{"compound": "InCaGeH", "space_group": "P3m1", "method": "HISS", "theoretical smallest direct gap [eV]": 1.888}
{"compound": "PtYAs", "space_group": "P6₃mc", "method": "GGA-PBEsol", "V/N [Å³/atom]": 19.7}
{"compound": "ordered RhAsSe₀.₇₅S₀.₂₅", "space_group": "Cm", "method": "r²SCAN", "min. optical phonon freq. at Γ (imag. as negative) [cm-1]": 125.8}
{"compound": "Mo2Pt3Ni", "space_group": "P-6m2", "method": "HSE", "min. optical phonon freq. at Γ (imag. as negative) [cm-1]": 54.29}
{"compound": "Pt₂TiSe₆", "space_group": "P-3m1", "system": "at a pressure of 8 GPa", "method": "HISS", "theoretical bandgap [eV]": 0.00}
{"compound": "GaAl3SbAs3", "space_group": "R3m", "system": "-1.2% uniaxial strain along [1-100]", "method": "mBJ", "theoretical bandgap [eV]": 0.97}
{"compound": "RuW₂Ti₂", "space_group": "I4/mmm", "method": "GGA-PBEsol", "formation energy per atom [eV per atom]": -0.37}
{"compound": "Hf2ZrCN2", "space_group": "P3m1", "system": "-1.5% uniaxial strain along [11-20]", "method": "HSE", "theoretical bandgap [eV]": 0.00}
{"compound": "ordered Nb₂Ge₀.₅Si₀.₅N", "space_group": "P-6m2", "method": "PBEsol+DMFT", "maximum PM-phase persistent d-shell moment [μ_B]": 0.100, "largest instantaneous d-electron local moment [μ_B]": 1.688, "mass enhancement factor": 1.084}
{"compound": "V₂MgO₆", "space_group": "C2/m", "method": "LDA", "remark": "doubtful: the cells may differ in a second way, such as a distortion that only some of them made, so their differences needn't come from the stated change", "theoretical smallest direct gap [eV]": 2.666}
{"compound": "Al₂Ga₂N₃As", "space_group": "Cmm2", "method": "PET-OMat-S (machine-learned potential)", "remark": "without LO-TO splitting", "maximum zone-center phonon frequency (no LO-TO splitting) [cm-1]": 565}
{"compound": "AgPd₅Si", "space_group": "P4/mmm", "method": "r2SCAN+SOC", "density of states within about 0.2 eV of the Fermi energy [states/eV per atom]": 0.369}
{"compound": "InFe₃", "space_group": "Pm-3m", "method": "HISS", "net magnetization [μB per atom]": 2.17}
{"compound": "VZrTaN₃", "space_group": "P-6", "system": "in the TaNbVN₃ lattice", "method": "optB88-vdW", "density of states within about 0.2 eV of the Fermi energy [states/eV per atom]": 0.405}
{"compound": "ScAsO₄", "space_group": "I4₁/a", "method": "HSE", "crystal density [g/cm³]": 4.947, "mean distance to the closest neighbouring atom [Å]": 1.775, "lattice parameter along the a axis [Å]": 4.797, "lattice parameter c [Å]": 10.73, "avg. distance from Sc to its 8 NNs [Å]": 2.233}
{"compound": "ordered Ba₀.₅Sr₀.₅CaOTe", "space_group": "P3m1", "system": "+2.4% (0001) biaxial strain", "method": "B3PW91", "theoretical smallest direct gap [eV]": 3.447}
{"compound": "CrBaF₆", "space_group": "R-3m", "system": "at a pressure of 8 GPa", "method": "r²SCAN", "remark": "doubtful: the run may have ended in a false, metastable or unconverged electronic or spin state", "theoretical bandgap [eV]": 0.00}
{"compound": "ZnPb₄S₅", "space_group": "R-3m", "method": "r²SCAN", "min. optical phonon freq. at Γ (imag. as negative) [cm-1]": -50.02}
{"compound": "In₂B₅N₆P", "space_group": "R3m", "system": "in the Ga₂B₅N₆P lattice", "method": "r²SCAN", "mean distance to the closest neighbouring atom [Å]": 1.598, "mean distance between the indium site and the 4 closest atoms [Å]": 1.992}
{"compound": "ordered RbTa₀.₇₅Nb₀.₂₅O₃", "space_group": "Im-3m", "method": "r²SCAN", "V/N [Å³/atom]": 13.1}
{"compound": "GaAg₃Ba", "space_group": "I4mm", "method": "MS1", "V/N [Å³/atom]": 23.9}
{"compound": "ordered TiS₁.₇₅Te₀.₂₅", "space_group": "R3m", "method": "PET-MAD-S 1.6 (machine-learned potential)", "min. optical phonon freq. at Γ (imag. as negative) [cm-1]": 70.89}
{"compound": "tetragonal IrV", "method": "HSE", "min. optical phonon freq. at Γ (imag. as negative) [cm-1]": 179.3}
{"compound": "Au₃Pt", "space_group": "Pmm2", "method": "BEEF-vdW", "V/N [Å³/atom]": 17.9}